Computed values

PBE gives Ta2WGe6 in C222 (ε_[100] = -1.5%, uniaxial) a distance from tungsten to the furthest atom in its first coordination sphere of 2.912 Å and an average transverse strain of 0.301 %.
PBE predicts that Fe9Ga2Si in I4/mmm has a density ρ of 7.867 g cm⁻³, a mean NN distance of 2.472 Å, a unit-cell edge length a of 3.978 Å, a c-axis lattice parameter of 17.88 Å and a mean distance between the silicon site and the 8 closest atoms of 2.437 Å.
PBE predicts that Rb2GeSe3 in C2/m ((001) in-plane biaxial strain of +3%) has a computed min. direct gap of 1.645 eV.
PET-OMat-S (machine-learned potential) predicts that a sheet of WReS4 has a formation energy of -0.61 eV/atom.
r²SCAN gives In2Al4P3As3 in Cm a V/N of 23.3 Å³/atom.
MACE-MPA-0 (machine-learned potential) predicts that TaVN2 in Imm2 has a formation energy of -0.98 eV/atom.
MACE-MPA-0 (machine-learned potential) predicts that Mn3Sn in P63/mmc (+1% biaxial strain parallel to (0001), zero out-of-plane strain) has a strain energy per atom of 1.666 meV/atom and an average in-plane stress (tensile positive) of 1.687 GPa.
GW (G0W0@PBE) gives Ga2BN3 in R3 a computed min. direct gap of 3.969 eV.
PET-MAD-S 1.6 (machine-learned potential) predicts that fcc Ir in Fm-3m has a longitudinal wave speed cL in a polycrystal of 4.807 km/s, a polycrystalline shear wave velocity of 2.854 km/s and an elastic Debye temperature θD of 387.7 K. As measured, it has a longitudinal speed of sound of 5380 m/s (fcc, 293 K), a transverse speed of sound of 3042 m/s (polycrystal, 293 K) and a Debye temperature of 420 K (calorimetric, limit T to 0 K).
PBE predicts that Sr2ZrSnO6 in I4/m ((110) in-plane biaxial strain of -1%) has a V/N of 14.0 Å³/atom.
LDA predicts that Li2Au in I4/mcm has a density of states N(E) averaged over approximately EF ± 0.2 eV of 0.297 states/eV per atom.
PBEsol predicts that Pt2Al9 in P21/c (+2.25% biaxial strain parallel to (001), zero out-of-plane strain) has a density of states N(E) averaged over approximately EF ± 0.4 eV of 0.288 states/eV per atom and an average in-plane stress (tensile positive) of 5.962 GPa.
rev-vdW-DF2 predicts that WMoSe4 in P-3m1 (remark: doubtful: it includes the strain energy of another functional's geometry) has a formation energy of -0.57 eV/atom.
r²SCAN predicts that α-quartz SiO2 in P3221 (remark: doubtful: it includes the strain energy of another functional's geometry) has a formation energy of -3.06 eV/atom. As measured, it has a formation enthalpy of -910.94 kJ/mol, or -3.1471 eV/atom (alpha, 298 K).
PBE gives a nanosheet of TiSeTe (lattice fixed to that of MoSeTe) a density of states N(E) averaged over approximately EF ± 0.2 eV of 0.767 states/eV per atom.
MACE-MPA-0 (machine-learned potential) predicts that Hf2TiMoSi2 in P21/m (+2.4% biaxial strain parallel to (010), zero out-of-plane strain) has a strain energy per atom of 22.82 meV/atom and an average in-plane stress (tensile positive) of 8.478 GPa.